DFT results

crystal	symmetry	theory	D(E) averaged from about 0.4 eV below to about 0.4 eV above E$_F$ [states/eV per atom]
PdSi	P213	optB88-vdW	0.361